1. tetragonal CaMg2NP (P4/mmm): DFT (PBEsol) elastic Debye temperature 657.9 K
2. tetragonal RuNi3 (I4/mmm): DFT (PBEsol) elastic Debye temperature 502.8 K
3. orthorhombic ordered PbGe0.5Sn0.5 (Pmm2): DFT (PBEsol) elastic Debye temperature 141.2 K
4. orthorhombic Y3SbS2 (Immm): DFT (PBEsol) elastic Debye temperature 341.0 K
5. trigonal KNaZn2P2 (P-3m1): DFT (PBEsol) elastic Debye temperature 357.9 K
6. trigonal Mg3Mn2HgS6 (P3m1): DFT (PBEsol) (remark: not the ground state) elastic Debye temperature 252.2 K
7. orthorhombic ordered Sc0.4In0.6N (Imm2): DFT (PBEsol) elastic Debye temperature 394.8 K
8. tetragonal Li2AgPS4 (I-42m): DFT (PBEsol) elastic Debye temperature 271.9 K
9. Ca4MgS5 (Immm): DFT (PBEsol) elastic Debye temperature 472.8 K
10. monoclinic Sr2CdB2O6 (C2/m): SevenNet-0 (machine-learned potential) elastic Debye temperature 390.0 K
11. orthorhombic Sr2TaNO3 (Cmcm): DFT (PBEsol) elastic Debye temperature 450.0 K
12. Ag2CdGeS2Se2 (C2): DFT (PBEsol) elastic Debye temperature 201.2 K
13. orthorhombic ordered Si1.5Ge0.5C (Imm2): MACE-MPA-0 (machine-learned potential) elastic Debye temperature 600.8 K
14. monoclinic Ca3MoO6 (C2/m): DFT (PBEsol) elastic Debye temperature 517.4 K
15. monoclinic BeMn3Se4 (Cm): SevenNet-0+D3(BJ) (machine-learned potential) (remark: doubtful) elastic Debye temperature 219.6 K
16. hexagonal YRu (P6_3/mmc): DFT (PBEsol) elastic Debye temperature 287.4 K